DFT-r2SCAN run on Ga2BAs3 (Cc) finished: net magnetization = 0.00 Bohr magnetons per atom
r²SCAN+U run on PaNiLaBaO6(011) slab (Pc) (remark: may be polar) finished: surface formation energy = 1.22 J/m^2
DFT-r2SCAN run on Er4Mg7Ge6 (C2/m), (31-4) surface finished: work function = 3.81 eV
r²SCAN+rVV10 run on Sc3Cd2YTe8 (R-3m) finished: volume per atom = 32.5 Å3/atom